Calculated properties

[r2SCAN] Heusler Ni2ZrIn (No. 225): theoretical density = 8.70 g cm⁻³, energy relative to competing phases = -7 meV per atom, total DOS at the Fermi energy = 0.80 per eV per atom
[the study of doping limits (r2SCAN, against HSE06's band edges)] AgCuHgSnTe4 (No. 82): n-type doping limit below the conduction band minimum = -0.20 eV, p-type pinning energy relative to the VBM = 0.02 eV, doping limit (lesser of n-type and p-type) = -0.20 eV
[RPA on RPBE's orbitals, for r2SCAN's lowest face] rock-salt magnesium selenide (No. 225): E_surf (RPA) = 0.48 J m-2
[HSE06] SrAl2S4 (Fddd): average volume per atom = 23.5 A^3/atom
[a search for surface states (r2SCAN)] LaZn2PN4 (I-42m) (remark: may differ on a face or cut of like energy): computed band gap of the surface at the semilocal level = 1.54 eV
[r2SCAN+rVV10] Y7Bi4 (No. 12) (remark: the magnetic order is undecided): largest atom-resolved magnetic moment = 0.34 μB, saturation magnetization = 0.15 T, magnitude of the spin polarisation of the Fermi-level density of states = 23 %, FM stabilisation energy against the most favourable competing order = 4 meV per magnetic atom
[r2SCAN+rVV10, against HSE06's band edges] monazite-type praseodymium orthophosphate, hydrogen in an interstitial position (remark: 4f levels left out): ionization energy of the deepest defect level, measured from the nearer band edge = 2.89 eV, donor energy level below the bottom of the conduction band = 2.89 eV, acceptor ionization energy ΔE_A from the valence band edge = 4.60 eV, formation energy of H_i⁺ at the VBM = -1.90 eV
[BEEF-vdW, on RPBE's structures] TaPd12In3 (No. 123), (001) slab: H adsorption energy (BEEF-vdW) = -0.08 eV, S adsorption energy (BEEF-vdW) = -1.78 eV, difference in adsorption energies ΔE_ads(H) − ΔE_ads(S) at the BEEF-vdW level = 1.70 eV
[r2SCAN+U] Mg4Mn5Te3O18 (No. 15), (20-1) slab: surface energy = 1.10 J m-2
[r2SCAN] Re2Fe3Al4 (C2/m), (100) surface: surface energy = 2.09 J m-2
[r2SCAN+U] HfVO4 (No. 13): average volume per atom = 10.3 A^3/atom
[the study of a defect (r2SCAN, against HSE06's band edges, with one trapped carrier's self-interaction removed)] YAl7N8 (Cm), Sr on Y's site: defect formation enthalpy at mid-gap E_F under the growth conditions most favourable to the defect = 1.91 eV
[r2SCANh] Hg3Cd8CrTe12 (No. 1): formation energy per atom = -0.48 eV/atom
[r2SCAN+rVV10] Bi6TiO8(PO4)2 (No. 5): rigidity modulus = 43 GPa, Young's modulus (Y) = 109 GPa
[r2SCAN] BaCa6O(PO4)4 (No. 166): formation energy per atom = -3.17 eV/atom
[r2SCAN] ZnZrNb2O8 (No. 3): average volume per atom = 11.6 A^3/atom